Computed values

Q: What does DFT (r2SCAN) give for BaPtPuS3 (Cmcm, #63)?
A: The field gradient Vzz (Ba) is -3.64 ×10²¹ V/m², the field gradient's asymmetry (Ba) is 0.24, the quadrupole coupling size (Ba) is 20.7 MHz and the highest NQR line (Ba) is 10.5 MHz.

Q: What does DFT (r2SCAN) give for Ti3MoPt (Cmcm, #63)?
A: The mean interband ε2 from 800 to 2500 nm is 49.

Q: What does DFT (r2SCAN) give for RbTl2SbO4 (Cm, #8)?
A: The mean Bader charge (Rb) is 0.86 e, the mean Bader charge (Tl) is 0.71 e, the mean Bader charge (Sb) is 2.76 e and the mean Bader charge (O) is -1.26 e.

Q: What does DFT (r2SCAN) give for MgPt3Si2 (C2/m, #12)?
A: The resistivity times mean free path along worst axis is 61.5 ×10⁻¹⁶ Ω m².

Q: What does r2SCAN+rVV10 give for ZnF2·2H2O (C2/m, #12)?
A: The volume is 8.1 Å³ per atom.

Q: What does DFT (r2SCAN) give for N-wollastonite (YSiO2N) (C2/c, #15)?
A: The mean Bader basin volume (Y) is 12.9 Å³, the mean Bader basin volume (Si) is 2.9 Å³, the mean Bader basin volume (O) is 16.2 Å³ and the mean Bader basin volume (N) is 16.6 Å³.

Task: estimate the DFT (r2SCAN) result for Fe2Ni3Rh (Cmmm, #65).
Answer: site moments (Fe) 3.16 μB and site moments (Rh) 0.80 μB

Task: estimate the DFT (r2SCAN) result for Ti6CoGa2 (P-62m, #189).
Answer: field gradient Vzz (Co) 10.3 ×10²¹ V/m², field gradient's asymmetry (Co) 0.00, quadrupole coupling size (Co) 105 MHz, highest NQR line (Co) 22.4 MHz, field gradient Vzz (Ga) 9.80 ×10²¹ V/m² and field gradient's asymmetry (Ga) 0.02